With r2SCAN+rVV10, we obtain for a neutral zirconium vacancy (Vac(Zr)) in Zr-V-Ru compound ZrV4Ru5 in P4/mmm, no. 123 (supercell size: 40 atoms) a density of states within about 0.4 eV of the Fermi energy of 1.131 states/eV per atom.